Simulation summary

| Crystal | Space group | Case | Functional | Remark | Result |
|---|---|---|---|---|---|
| rhombohedral COTe | #160 | +1% uniaxial strain along [11-20] | rVV10 | - | strain-induced change in total energy 0.081 meV per atom; uniaxial tensile stress (negative in compression) 0.099 GPa |
| NaLiZnTe2 | P3m1 | +3% biaxial strain in the (0001) plane | PET-OMAD-S (machine-learned potential) | - | strain-induced change in total energy 8.082 meV per atom; avg. in-plane stress (+ = tension) 1.703 GPa |
| dolomite CaMgC$_{2}$O$_{6}$ | - | +1.6% uniaxial strain along [11-20], other dimensions held | rev-vdW-DF2 | - | strain-induced change in total energy 1.494 meV per atom; uniaxial tensile stress (negative in compression) 3.063 GPa |
| CdMgSe2 | P3m1 | +1.2% shear strain between [11-20] and [1-100] | PET-OMat-S+D3(BJ) (machine-learned potential) | - | strain-induced change in total energy 0.157 meV per atom; shear stress τ 0.160 GPa |
| ZnInAsSe | R3m | +4.5% biaxial strain in the (0001) plane, other dimensions held | GGA-PBEsol | - | strain-induced change in total energy 38.91 meV per atom; avg. in-plane stress (+ = tension) 4.981 GPa |
| trigonal W$_{2}$TiMoS$_{8}$ | #156 | +0.8% biaxial strain in the (0001) plane | BEEF-vdW | - | strain-induced change in total energy 1.707 meV per atom; avg. in-plane stress (+ = tension) 1.857 GPa |
| massicot (PbO) | - | +1.2% biaxial strain in the (100) plane | r²SCAN+rVV10 | - | strain-induced change in total energy 1.445 meV per atom; avg. in-plane stress (+ = tension) 1.200 GPa |
| rhombohedral Ag$_{6}$SeO$_{6}$ | #148 | +2% biaxial strain in the (11-20) plane | r2SCAN meta-GGA | - | strain-induced change in total energy 2.047 meV per atom; avg. in-plane stress (+ = tension) 1.288 GPa |
| Al3B2Sb5 | I-4m2 | -4.5% biaxial strain in the (001) plane | r2SCAN meta-GGA | doubtful: two programs disagree under PBEsol | strain-induced change in total energy 40.89 meV per atom |
| cubic LiLuNiPb | #216 | +1% biaxial strain in the (001) plane | MS2 | - | strain-induced change in total energy 1.385 meV per atom; avg. in-plane stress (+ = tension) 1.596 GPa |
| beta-MgMoO$_{4}$ | #12 | +1.5% uniaxial strain along [100] | r2SCAN meta-GGA | - | strain-induced change in total energy 0.941 meV per atom; uniaxial tensile stress (negative in compression) 1.673 GPa |
| orthorhombic Ti$_{2}$SiGe | #47 | +1.5% shear strain between [001] and [100] | PET-OMat-S (machine-learned potential) | - | strain-induced change in total energy 0.476 meV per atom; shear stress τ 0.664 GPa |
| CdTiO3 | Pnma | -1.6% uniaxial strain along [001] | PET-OMAD-S (machine-learned potential) | - | strain-induced change in total energy 1.971 meV per atom; uniaxial tensile stress (negative in compression) -3.611 GPa |
| BaGa4O7 | Pmn21 | +1% biaxial strain in the (001) plane | SevenNet-l3i5 (machine-learned potential) | - | strain-induced change in total energy 0.827 meV per atom; avg. in-plane stress (+ = tension) 0.871 GPa |
| hexagonal Mg$_{12}$Zn$_{2}$In$_{3}$Ga | #174 | +2% biaxial strain in the (10-10) plane | PET-OMat-S (machine-learned potential) | - | strain-induced change in total energy 3.904 meV per atom; avg. in-plane stress (+ = tension) 1.403 GPa |
| Ga2Al4P3Sb3 | P-4m2 | -3.6% biaxial strain in the (001) plane | GGA-PBEsol | - | strain-induced change in total energy 22.21 meV per atom; avg. in-plane stress (+ = tension) -4.195 GPa |
| CdBr$_{2}$ | - | freestanding sheet, +2% uniaxial strain in its plane, at right angles to a shortest lattice vector, other dimensions held | r2SCAN meta-GGA | - | strain-induced change in total energy 1.281 meV per atom; uniaxial stress (tension positive) 0.565 N/m |
| tetragonal Ga$_{2}$S$_{3}$ | #109 | -2% uniaxial strain along [001] | PET-OMat-S+D3(BJ) (machine-learned potential) | - | strain-induced change in total energy 1.407 meV per atom; uniaxial tensile stress (negative in compression) -0.938 GPa |
| trigonal CaLaPd$_{2}$As$_{2}$ | #164 | -0.75% biaxial strain in the (0001) plane | SevenNet-l3i5 (machine-learned potential) | - | strain-induced change in total energy 1.230 meV per atom; avg. in-plane stress (+ = tension) -1.186 GPa |
| rhombohedral MoCo$_{3}$Si$_{4}$ | #146 | +1% biaxial strain in the (0001) plane | GFN1-xTB (tight binding) | - | strain-induced change in total energy 1.094 meV per atom; avg. in-plane stress (+ = tension) 1.423 GPa |
| In2ZrSe3 | P21/m | +2.4% biaxial strain in the (010) plane | r²SCAN+rVV10 | - | strain-induced change in total energy 4.424 meV per atom; avg. in-plane stress (+ = tension) 1.017 GPa |
| tetragonal Fe$_{4}$Co$_{2}$SiGe | #115 | +4.5% shear strain between [001] and [100] | PET-OMat-S (machine-learned potential) | - | strain-induced change in total energy 9.433 meV per atom; shear stress τ 5.923 GPa |
| orthorhombic Hg$_{8}$SeTe$_{7}$ | #25 | +1.2% biaxial strain in the (001) plane | Stillinger-Weber (force field) | - | strain-induced change in total energy 1.429 meV per atom; avg. in-plane stress (+ = tension) 0.574 GPa |
| tetragonal Pd$_{5}$Cu$_{4}$ | #139 | +2% biaxial strain in the (100) plane, other dimensions held | EAM (force field) | - | strain-induced change in total energy 11.59 meV per atom; avg. in-plane stress (+ = tension) 6.553 GPa |
| triclinic ReWCr$_{10}$ | #2 | +2% biaxial strain in the (001) plane | r2SCAN meta-GGA | doubtful | strain-induced change in total energy 15.16 meV per atom |
| tetragonal USb$_{2}$ | #129 | +1% uniaxial strain along [100] | SevenNet-0 (machine-learned potential) | - | strain-induced change in total energy 0.192 meV per atom; uniaxial tensile stress (negative in compression) 0.234 GPa |
| In2AlSb3 | I4/mmm | +1.5% uniaxial strain along [110] | MACE-MPA-0 (machine-learned potential) | - | strain-induced change in total energy 1.860 meV per atom; uniaxial tensile stress (negative in compression) 1.420 GPa |
| scheelite-type YVO4 | I41/a | +2.4% biaxial strain in the (100) plane, other dimensions held | PET-OMat-S (machine-learned potential) | - | strain-induced change in total energy 12.36 meV per atom; avg. in-plane stress (+ = tension) 6.404 GPa |
| TiVN2 | R-3m | -2.25% biaxial strain in the (0001) plane | GFN1-xTB (tight binding) | - | strain-induced change in total energy 10.70 meV per atom; avg. in-plane stress (+ = tension) -9.997 GPa |
| tetragonal Mg$_{3}$NbAu$_{4}$ | #123 | +2% biaxial strain in the (001) plane, other dimensions held | PET-OMat-S (machine-learned potential) | - | strain-induced change in total energy 8.322 meV per atom; avg. in-plane stress (+ = tension) 3.553 GPa |
| monoclinic Sn$_{4}$Si$_{9}$C | #8 | -0.8% uniaxial strain along [001] | r2SCAN meta-GGA | - | strain-induced change in total energy 0.730 meV per atom; uniaxial tensile stress (negative in compression) -1.311 GPa |
| tetragonal Be$_{2}$Cd$_{3}$SSe$_{4}$ | #119 | -3% biaxial strain in the (001) plane | PET-OMat-S+D3(BJ) (machine-learned potential) | - | strain-induced change in total energy 9.164 meV per atom; avg. in-plane stress (+ = tension) -2.248 GPa |